RPBE//rev-vdW-DF2 predicts that CHCHCHCHCHO adsorbed on Rh(111) (remark: the same calculation in rev-vdW-DF2 missed its lab check) has a formation energy (against CH4(g), H2O(g) and H2(g)) of 6.81 eV.
DFT-HSE06 predicts that Cl on O's site in amorphous InGaZnO4 (cooled at 270 K/ps) (at an O site originally bonded to Ga at 1.84 Å, Zn at 2.05 Å, In at 2.14 Å, Zn at 2.18 Å, Fermi level at the conduction band minimum, against ½Cl2 and ½O2) (remark: a learned potential made the glass; not checked against measurements; one site in one model) has a formation energy (charge +1) of 2.64 eV and a formation energy (charge -1) of 3.53 eV.
r2SCAN+rVV10//rev-vdW-DF2 gives c-CCCH₂CH₂CH(O)CHCH₂CH₂/Ir(211) (remark: the same calculation in rev-vdW-DF2 missed its lab check) a formation energy (against H2O(g), CH4(g) and H2(g)) of 6.49 eV.
RPBE//rev-vdW-DF2 gives Al(N(CH3)2)2 adsorbed on Al-terminated θ-CuAl2(001) precovered with 13.7 O per nm² (slab cell with a surface area of 1.46 nm²) (remark: the same calculation in rev-vdW-DF2 missed its lab check on clean surfaces; the surface itself rearranges; the layer rearranges into a higher form than its reference, and a lower one may exist; the layer has a lower arrangement that the search missed; may include a further rebuilding of the surface) a formation energy (against Al(s), CH4(g), NH3(g) and H2(g)) of 1.79 eV and a change in adsorption energy from the clean surface (positive if weaker) of -1.75 eV.
rev-vdW-DF2 predicts that CH₂OH adsorbed on Mo(110) with a precoverage of 2.7 CH₂CHCH₂ nm⁻² (slab cell with a surface area of 1.12 nm²) (remark: this method missed its lab check on clean surfaces) has a formation energy (against CH4(g), H2O(g) and H2(g)) of 0.86 eV and a change in adsorption energy from the clean surface (positive if weaker) of 0.38 eV.
HISS gives a peroxide-type STH defect (q = +2) in a-InGaZnO (In/Ga/Zn = 2/1/1) (on atoms within a few Å of an O site at the top of the valence band, originally bonded to Zn at 1.92 Å, Zn at 1.98 Å, Zn at 2.09 Å, In at 2.13 Å, Fermi level at the conduction band minimum, against the perfect film) (remark: a learned potential made the glass; not checked against measurements, and a related check on crystals missed; one site in one model) a formation energy (charge +2) of 3.92 eV.
RPBE//rev-vdW-DF2 predicts that c-C(CH₂CH₃)CH₂CHCHCHCH/Ru(101̄1) (remark: the same calculation in rev-vdW-DF2 missed its lab check) has a formation energy (against CH4(g) and H2(g)) of 8.04 eV.
HISS gives nitrogen substituting for oxygen in amorphous indium zinc oxide with In:Zn = 5:1 (mean over sites, Fermi level at the conduction band minimum, against ½N₂ and ½O₂) (remark: a learned potential made the glass; not checked against measurements, and a related check on crystals missed; a single hole may be bound too weakly) a formation energy (charge 0) of 4.79 eV.
RPBE//rev-vdW-DF2 gives Mo((CH3)3CN)2(N(CH3)2)(NH3) adsorbed on Mo/N-terminated β-Mo2N(001) (remark: the same calculation in rev-vdW-DF2 missed its lab check; the program warned about an electronic state; some starts fell apart, so it may be short-lived) a formation energy (against Mo(s), CH4(g), NH3(g) and H2(g)) of 9.47 eV.
DFT-r2SCAN gives Al vacancy in Al (Fm-3m) (remark: this method missed its lab check on diffusion in compounds, but not in pure metals) a formation energy of 0.73 eV.
optB88-vdW//rev-vdW-DF2 predicts that Hf(N(CH3)2)2N adsorbed on Hf/N-terminated HfN(100) (remark: the same calculation in rev-vdW-DF2 missed its lab check) has a formation energy (against Hf(s), CH4(g), NH3(g) and H2(g)) of -0.62 eV.
rev-vdW-DF2 gives Ti(HCl)(NH) adsorbed on the N/Ti-terminated TiN(100) surface (remark: this method missed its lab check) a formation energy (against Ti(s), HCl(g), NH3(g) and H2(g)) of 0.15 eV.
HISS predicts that nitrogen substituting for oxygen in amorphous gallium zinc oxide with Ga:Zn = 5:1 (O site originally coordinated by three Ga at 1.83, 1.86 and 1.93 Å, Fermi level at the CBM, relative to ½N₂ and ½O₂) (remark: a learned potential made the glass; not checked against measurements, and a related check on crystals missed; a single hole may be bound too weakly; one site in one model) has a formation energy (charge 0) of 4.39 eV.
rev-vdW-DF2 predicts that PtI adsorbed on Si-terminated PtSi(011) (axes b < a < c) (remark: this method missed its lab check) has a formation energy (against Pt(s), HI(g) and H2(g)) of -1.25 eV.
optB88-vdW//rev-vdW-DF2 predicts that Al(CH3CH(CH2)CH3) adsorbed on Al/Sc-terminated Al3Sc(111) precovered with 13.8 Al per nm² (1.16 nm² cell) (remark: the same calculation in rev-vdW-DF2 missed its lab check on clean surfaces) has a formation energy (against Al(s), CH4(g) and H2(g)) of 1.93 eV and a change in adsorption energy from the clean surface (positive if weaker) of 0.26 eV.
optB88-vdW//rev-vdW-DF2 predicts that Mo(CO)₅ on Si-terminated Mo₃Si(110) (remark: the same calculation in rev-vdW-DF2 missed its lab check; a bond is so stretched that an adsorbate may be little more than its pieces) has a formation energy (against Mo(s), CH4(g), H2O(g) and H2(g)) of 7.29 eV.
DFT-r2SCAN gives near-interfacial H_i defect in an a-ZrO₂/a-Al₂O₃ stack (depth of 2.8 Å in amorphous ZrO₂ from interface 1, 1 O neighbor(s) in charge state +1, 2 Zr neighbor(s) in charge state -1, EF = E_VBM of a-ZrO₂, referenced to molecular H₂) (remark: one site in one model; the H stays a proton, with its electrons on the stack's own atoms; not checked against measurements) a formation energy (charge 0) of 1.21 eV.
DD-PBE0 predicts that a single F-for-O substitution in an amorphous oxide with cation composition In:Ga:Zn = 3:1:1 (site: O, original bonds: In 2.12/2.24/2.34/2.37 Å, Fermi level: CBM, reference states: ½F₂ and ½O₂) (remark: a learned potential made the glass; not checked against measurements; one site in one model; a lower form of another sort isn't counted) has a formation energy (charge +1) of -1.01 eV.
r2SCAN+rVV10//rev-vdW-DF2 gives SiHOCH(CH2N(CH3)2)(CH3) adsorbed on Ni/Si-terminated NiSi(010) (axes b < a < c) (remark: the same calculation in rev-vdW-DF2 missed its lab check) a formation energy (against CH4(g), NH3(g), H2O(g), SiH4(g) and H2(g)) of 2.11 eV.
RPBE//rev-vdW-DF2 predicts that the hydrogen adatom on the HfSi (210) facet terminated by Si (axis convention b < c < a) (remark: the same calculation in rev-vdW-DF2 missed its lab check) has a formation energy (against H2(g)) of -0.07 eV.
HISS gives a single F-for-O substitution in an amorphous oxide with cation composition In:Ga:Zn = 1:3:6 (O site coordinated by one Ga (1.85 Å), two Zn (1.96, 2.05 Å) and one In (2.63 Å) in the pristine host, Fermi level at CBM, relative to ½F₂ and ½O₂) (remark: a learned potential made the glass; not checked against measurements; one site in one model) a formation energy (charge +1) of -0.14 eV and a formation energy (charge -1) of 0.24 eV.
optB88-vdW//rev-vdW-DF2 predicts that iPr-amd adsorbed on Co/Si-terminated CoSi(100) (iPr-amd: N,N'-diisopropylacetamidinate) (remark: the same calculation in rev-vdW-DF2 missed its lab check) has a formation energy (against CH4(g), NH3(g) and H2(g)) of 4.46 eV.
DFT-HSE06 predicts that interstitial F in amorphous In-Ga oxide (In:Ga = 1:1) (at a site where it rests at charge -1 as a fluoride ion, with F bonded to Ga at 1.99 Å, Ga at 2.07 Å, Fermi level at the conduction band minimum, against ½F2) (remark: a learned potential made the glass; not checked against measurements; one site in one model) has a formation energy (charge -1) of -3.16 eV.
rev-vdW-DF2 gives C₂H₅(ads) on Si-terminated TiSi₂(111), C54 phase (remark: this method missed its lab check) a formation energy (against CH4(g) and H2(g)) of 0.87 eV.